Calculated properties

[r²SCAN+rVV10] pristine W(110), tricarbonyl(cycloheptatriene)molybdenum adsorbed on a full inhibitor layer of acetic acid (bound by AcOH → C2H3O2* + ½ H2; 7.4 per nm²), less one molecule per cell,, 1.48 nm² supercell: shortest O–H distance between the molecule and an inhibitor (O in the molecule, H in the inhibitor) = 2.54 Å, elevation of the precursor's Mo above the highest non-hydrogen atom of the undisturbed layer = 4.1 Å, net Bader charge on the adsorbed molecule = -0.19 e
[LAK on r²SCAN+rVV10 geometries] 2H-MoSe₂ (P63/mmc) with a substitutional Cl_Se density of 6.7×10²⁰ cm⁻³ (2.08% of the Se sublattice), layered crystal in bulk form, neutral dopant superlattice, r2SCAN+rVV10 cell parameters of the undoped host, SOC excluded (remark: the same calculation in HSE06 missed its lab check): calculated carrier-induced bandgap shift at matched electron density (undoped host, uniform neutralising background) = 0.000 eV
[RPBE on rescaled r²SCAN geometries] one fluorine atom introduced into the amorphous Ta₂N structure, in one cell, at the highest saddle of the easiest endless path, with nearby atoms Ta 2.03, Ta 2.08, Ta 2.27, N 2.31 Å away, without zero-point energy (remark: not checked against measurements; a cell of the glass isn't fully settled; a most stable site has a host atom moved to another place, and a lower one may have been missed; for H in metallic glasses such barriers are mostly above the measured ones; a learned potential made the glass): activation energy of the diffusion coefficient = 3.15 eV
[r²SCAN+rVV10] zinc blende Al0.67Sc0.33N with Si on 18.8% of the cation sites and compensating vacancies on 6.25% of the cation sites, stress-free, one quasi-random Al20Sc16Si9N48 cell: ECN of N = 3.2, mean interatomic distance from N to its bonded neighbors = 1.884 Å
[ωB97X-D3(BJ)] gaseous ZrF3(NMe2)⁻, doublet, anion of: (dimethylamido)trifluorozirconium: E_ZPE = 2.344 eV
[r2SCAN] amorphous InGaZnO4 (cooled at 270 K/ps), O atom (bonded to 1 In and 2 Zn; 2.90 Å from the defect) at an O vacancy holding one H (charge -1; as H on metal; the missing O was bonded to 1 In, 1 Ga and 2 Zn; nearest metals Ga at 1.9 Å, Zn at 2.1 Å, In at 2.3 Å, Ga at 2.4 Å and Zn at 2.5 Å) (remark: such values missed their lab check; a learned potential made the glass; metals trap two of the electrons, and in HSE06 such forms are almost never as stable as charge +1): NQCC C_Q for ¹⁷O = 2.52 MHz, ηQ = 0.73
[PBEsol] Ru adatom on RuSi(110) (CsCl prototype, Ru/Si termination), ideal bulk-truncated surface (remark: not checked against measurements; its lowest form is Ru on Si's site plus Si adatom; uses lower magnetic states in which it wasn't relaxed): E_f^eff at 300 °C (relative to stoichiometric bulk) = 2.97 eV
[PBE0-D3(BJ)/SMD//B3LYP-D4 with no outer waters] aqueous conversion of [Ta(C3H2O4)(C3H3O4)(OH)2(H2O)] (distorted octahedral, singlet, ligand bound by 3 carboxyl O, protonated at carboxyl O) to [Ta(C3H2O4)(C3H3O4)(OH)2] (octahedral, singlet, ligand bound by 4 carboxyl O, protonated at carboxyl O), balanced by liquid water; ligand, in any protonation state: malonate (remark: not checked against measurements): ΔG°(25 °C) = -17.1 kJ/mol
[HSE06] 3R-MoS₂, Ruᵢ center (remark: a lower state may be missing; less sure for a partly filled d or f shell; a charge may not be stable; this method missed its lab check): E(−/2−) - E_VBM = 1.17 eV, E_CBM - E(−/2−) = 0.17 eV
[HSE06] zircon-type HfSiO₄, V_Hf center, charge +1, spin 1/2, about C1 symmetry, nucleus: Hf with 8 O at 2.09 to 2.28 Å, 4.56 Å from the atom with the most spin (remark: the state is in doubt; the isotropic part lacks core polarization): ¹⁷⁷Hf principal hyperfine coupling constant (smallest in magnitude) = -1.05 MHz, intermediate-magnitude principal value of the ¹⁷⁷Hf hyperfine tensor = -1.16 MHz, largest-magnitude principal value of the ¹⁷⁷Hf hyperfine tensor = -1.23 MHz
[PBEsol] CaHfO₃ (perovskite), (111) epitaxial film at a biaxial misfit strain of +2%, P21/c phase, pseudocubic axes chosen so that a ≤ b ≤ c (remark: the same calculation in r2SCAN+rVV10 missed its lab check; r2SCAN+rVV10 missed a lab check of how strain shifts anatase's soft mode): soft-mode wavenumber along a = 176 cm^-1, soft phonon frequency for polarization along b = 176 cm^-1, soft-mode wavenumber along c = 81 cm^-1, proportion of the ionic dielectric response along a arising from the soft phonon = 0.19, soft-mode fraction of the ionic dielectric constant along b = 0.19, Δε_soft/ε_ion along c = 0.36
[r2SCAN] In segregant at the Al-terminated Mo(110)/α-Al₂O₃(0001) coincidence interface, substituting on the most open Mo site, one solute atom per 0.77 nm², matched at 11:4 surface cells, rotated by 7.1°, Al₂O₃ strained by 2.4% and -3.9% (remark: not checked against measurements; an idealized interface, with no sites tried inside the Al2O3; the cell's two interfaces act on each other across the thin layer): solute binding energy relative to a substitutional site in bulk Mo, negative if bound = -0.96 eV
[DD-PBE0 on HSE06 geometries] alpha-quartz SiO2 in P3221, B on Si's site next to a vacancy of O, charge 0, spin 1/2, about C1 symmetry, nucleus: B with 3 O at 1.36 to 1.37 Å, part of the defect, 3.6 Å from the atom with the most spin: ¹¹B Fermi contact term A_iso = -0.82 MHz, axial part b of the boron-11 hyperfine tensor (where A∥ = a + 2b) = 0.86 MHz, ¹¹B nuclear quadrupole coupling eQV_zz/h = 3.47 MHz, spin-up minus spin-down electron count in the atom's Voronoi cell = 0.022 electrons
[B2GP-PLYP-D3(BJ)//ωB97X-D3(BJ)] gaseous Mo(NH3)⁻, sextet, anion of: amminemolybdenum (remark: spin-contaminated; the ion is at best metastable): electronic energy of the octet relative to the sextet = 0.33 eV
[HSE06 + Boltzmann transport with a constant relaxation time] Al1 Pt1 Y1 in Pnma, at the r2SCAN equilibrium geometry, lattice constants ordered b < a < c (remark: the same calculation in r2SCAN missed its lab check on Hall coefficients for a constant mean free path; the mean Hall coefficient's sign depends on the scattering that is assumed): weak-field ordinary Hall coefficient at 295 K with the magnetic field along the a axis = 3.97 ×10⁻¹⁰ m³/C, ordinary RH (B ∥ b, B → 0, 295 K) = -0.780 ×10⁻¹⁰ m³/C, RH (ordinary, B → 0, B ∥ c, T = 295 K, negative if electron-like) = 4.26 ×10⁻¹⁰ m³/C, directional mean of the ordinary Hall coefficient for ωcτ ≪ 1 at 295 K (RH < 0 for electrons) = 2.48 ×10⁻¹⁰ m³/C
[RPBE//rev-vdW-DF2] reaction Rh(acac)(CO)2(g) + 3 NH3(g) → Rh(s) + 3 HCN(g) + 4 CO(g) + 13/2 H2(g), acac: acetylacetonate (remark: this method missed its lab check, putting depositions too far uphill): electronic contribution to the reaction energy = 10.07 eV, ΔrG at 200 °C, pi = 1 bar for every gas = 2.14 eV, ΔrG at 300 °C, pi = 1 bar for every gas = 0.85 eV, ΔrG at 400 °C, pi = 1 bar for every gas = -0.46 eV
[LC-ωPBE-D3(BJ)/SMD//B3LYP-D4] H₂SO₄ + Si(OH)₃(N(SiH₃)₂) → Si(OH)₃(OS(O)₂(OH)) + SiH₃(NHSiH₃) (aqueous phase), solutes in molecular (undissociated) form, 1 M in pure water, implicit solvation only (remark: checked against only a few measurements): free-energy change ΔG from reactants to products at 25 °C = -21.3 kJ/mol
[r²SCAN with semicore states] amorphous In-Ga-Zn oxide (In:Ga:Zn = 3:1:2), O atom (bonded to 2 In and 2 Zn at 2.02 to 2.25 Å), defect-free, quenched sample 6 (remark: such values missed their lab check; a learned potential made the glass): NQCC C_Q for ¹⁷O = -2.88 MHz
[r²SCAN-D4/SMD//B3LYP-D4] cleavage of the Si–Ge bond by aqueous F⁻ in the Si(GeH₃)₃-GeH₃ cluster model of SiGe, 1 M etchant, 3 more waters treated explicitly, associative channel (remark: this method missed its lab check): complexation free energy at 25 °C (reactant complex minus separated reactants) = 30.7 kJ/mol, Gibbs free energy of the first transition state (Si-F bond formation) relative to the separated reactants at 25 °C = 70.8 kJ/mol, free energy of intermediate 1 (adduct) at 25 °C with respect to the separated reactants = 62.6 kJ/mol, second-intermediate free energy referenced to the free reactants (bond broken, entering group bonded to the centre, 25 °C) = 89.9 kJ/mol, ΔG‡ of TS3 for Si–O formation with H transfer at 25 °C, measured from the separated reactants = 102.4 kJ/mol, ΔG of the product complex vs. separated reactants (25 °C) = 10.0 kJ/mol
[CCSD(T)//ωB97X-D3(BJ)] free-electron attachment to gas-phase Rh(PH₃) producing the atomic rhodium anion and neutral PH₃ (remark: not checked against measurements; an atom's spin-orbit lowering may be too small): thermodynamic threshold (T = 0 K) = 0.70 eV
[PBEsol] half-Heusler MgCuBi, after r2SCAN structural relaxation: average carrier speed at the Fermi level = 8.21 ×10⁵ m/s
[PBEsol on HSE06 geometries] m-HfO₂, Ni_Hf center, charge -2, spin 1, about C1 symmetry, nucleus: Hf with 7 O at 1.97 to 2.28 Å, 3.78 Å from the atom with the most spin (remark: hardly checked against measurements for such a metal; the isotropic part lacks core polarization): isotropic hyperfine coupling constant of ¹⁷⁷Hf = 9.83 MHz, ¹⁷⁷Hf anisotropic hyperfine parameter b (A∥ = a + 2b) = 0.59 MHz
[PBEsol] Ta-doped anatase TiO₂ (4 Ta on Ti sites and 1 Ti vacancy per 12 formula units), most stable configuration found, fully relaxed cell (remark: the same calculation in r2SCAN+rVV10 missed its lab check; the rutile cell can't hold a distortion that may lower it; these methods wrongly put other TiO2 phases below rutile): energy difference ΔE relative to the rutile structure = -49.1 meV per formula unit
[r2SCAN] hydrogen-terminated silicon (110) surface with one H on each topmost atom, recoil ejection of H from the surface, outward normal impulse on an outermost hydrogen atom bound to 1 surface silicon atom, 1.25 nm² simulation cell at 0 K: H–Si distance (bond to the surface, before recoil) = 1.49 Å, atoms-in-molecules (AIM) charge on the kicked H before the impulse = -0.61 e